{"formula": "ordered Mg0.25Zn0.5Hg0.25Se", "sg": "I-4", "xc": "evGW0@r²SCAN", "calculated E_g (direct) [eV]": 2.182}
{"formula": "intermetallic NbCo4Al3", "sg": "I4/mmm", "case": "under biaxial strain of +2% in the (001) plane", "xc": "MACE-MPA-0 (machine-learned potential)", "strain-induced change in total energy [meV/atom]": 5.369, "mean in-plane stress (negative in compression) [GPa]": 3.706}
{"formula": "Hf4CN2", "sg": "P1", "xc": "HSE06", "calculated band gap E_g [eV]": 0.00}
{"formula": "gamma-nickel orthosilicate", "case": "-0.5% uniaxial deformation along [111]", "xc": "mBJ", "magnetic moment [μB/atom]": 0.57}
{"formula": "sodium lithium actinium phosphide (NaLi2AcP2)", "sg": "P-3m1", "xc": "mBEEF", "calculated E_g (direct) [eV]": 1.751}
{"formula": "9R-BaRuO3", "sg": "R-3m", "xc": "r2SCAN", "lattice parameter a [angstrom]": 5.754, "unit cell dimension c [angstrom]": 21.58, "ρ [g cm⁻³]": 6.919, "average nearest-neighbor distance [angstrom]": 2.169, "shortest Ru–neighbor distance in the first coordination shell [angstrom]": 1.975, "longest Ru–X distance (X = first-shell neighbor) [angstrom]": 2.007, "experimental value": "a = 5.75, c = 21.6 Å (9R, ceramic)"}
{"formula": "AtIBr2", "sg": "Cmc21", "xc": "r²SCAN+D4", "ΔE_f [eV atom⁻¹]": -0.40}
{"formula": "Se (selenium)", "sg": "R-3m", "case": "pressurized to 8 GPa", "xc": "HSE06+D3(BJ)", "calculated band gap E_g [eV]": 0.00, "experimental value": "Se (P3121) at ambient pressure: band gap = 1.74 eV"}
{"formula": "potassium magnesium bismuth iodide (KMgBiI6)", "sg": "P312", "case": "under biaxial strain of +1.5% in the (0001) plane", "xc": "HSE06", "volume per atom [A^3/atom]": 45.7}
{"formula": "Hf3S5Se", "sg": "R3", "xc": "rev-vdW-DF2", "volume per atom [A^3/atom]": 22.5}
{"formula": "intermetallic Au2Ag2Sn", "sg": "C2/c", "xc": "PBEsol", "density of electronic states g(E) within roughly 0.2 eV on either side of the Fermi level [states/eV per atom]": 0.276}
{"formula": "Pb2Cu2ZnO2S2", "sg": "I4/mmm", "xc": "PBEsol", "wavenumber of the lowest-lying optical phonon at the Brillouin zone centre (negative if imaginary) [cm⁻¹]": -34.77}
{"formula": "yttrium scandium gallium nitride (YScGaN3)", "sg": "Imm2", "xc": "PBEsol", "calculated E_g (direct) [eV]": 1.562}
{"formula": "Hg3AsI3", "sg": "Pm", "xc": "WC", "remark": "doubtful: the gap is so narrow that the bands may be inverted", "hole effective mass (harmonic mean over directions) [m₀]": 0.069}
{"formula": "Ba2N6BrCl", "sg": "Pm", "xc": "r2SCAN", "volume per atom [A^3/atom]": 20.1}
{"formula": "intermetallic MoRu3Co2", "sg": "P-6m2", "xc": "mBEEF", "calculated band gap E_g [eV]": 0.00}